{"formula": "ZrHfO4", "sg": "P-1, No. 2", "case": "point defect W_Hf, alloy with an ordered atomic arrangement", "xc": "DD-RSH-CAM", "remark": "a charge may not be stable; the carriers may be the host's own", "lowest stable charge state [e]": -2}
{"formula": "rocksalt MgO", "case": "point defect Cl_i", "xc": "DFT-HSE06", "remark": "a lower state may be missing; a further charge may be stable; this method missed its lab check", "lowest stable charge state [e]": -1}
{"formula": "wurtzite BeO", "case": "point defect Zn_i", "xc": "r²SCAN with HSE06 band edges", "remark": "a lower state may be missing; a further charge may be stable", "lowest stable charge state [e]": -4}
{"formula": "α-AlF3", "sg": "R-3c, No. 167", "case": "point defect Fe_Al", "xc": "DD-RSH-CAM", "remark": "a further charge may be stable; this method missed its lab check", "lowest stable charge state [e]": -1}
{"formula": "B3 AlP", "case": "point defect W_i", "xc": "DFT-HSE06", "remark": "a lower state may be missing; this method missed its lab check", "lowest stable charge state [e]": 0.00}
{"formula": "2H-MoSe2", "sg": "P63/mmc, No. 194", "case": "point defect Cl_Se", "xc": "DD-RSH-CAM", "remark": "a charge may not be stable; this method missed its lab check", "lowest stable charge state [e]": -1}
{"formula": "ZnInGaO4", "sg": "R3m", "case": "Cr on Ga's site", "xc": "r²SCAN with HSE06 band edges", "remark": "this method missed its lab check", "lowest stable charge state [e]": 0.00}
{"formula": "GeAsSe", "sg": "Pnna", "case": "B on Se's site", "xc": "DFT-HSE06", "remark": "a charge may not be stable; a further charge may be stable", "lowest stable charge state [e]": -3}
{"formula": "4H-SiC", "sg": "P63mc", "case": "W on Si's site, on the 2a site with 4 C neighbours at a mean 1.88 Å", "xc": "DD-RSH-CAM", "remark": "a charge may not be stable", "lowest stable charge state [e]": -1}
{"formula": "h-BN", "sg": "P63/mmc, No. 194", "case": "point defect Ni_B", "xc": "DFT-HSE06", "remark": "a charge may not be stable; this method missed its lab check", "lowest stable charge state [e]": -2}
{"formula": "β-Ga2O3", "sg": "C2/m, No. 12", "case": "point defect Co_i", "xc": "DFT-HSE06", "remark": "a lower state may be missing; a further charge may be stable; this method missed its lab check", "lowest stable charge state [e]": 0.00}
{"formula": "LiNbO3-type TaLiO3", "case": "point defect Mo_i", "xc": "DFT-HSE06", "remark": "a lower state may be missing; a further charge may be stable; this method missed its lab check", "lowest stable charge state [e]": 0.00}